DFT results

Q: What does DFT (r2SCAN) give for ZrCuAg2 [Pmm2]?
A: The nearest neighbours (Cu–Ag) is 2.67 Å, the nearest neighbours (Zr–Cu) is 2.79 Å and the nearest neighbours (Ag–Ag) is 2.85 Å.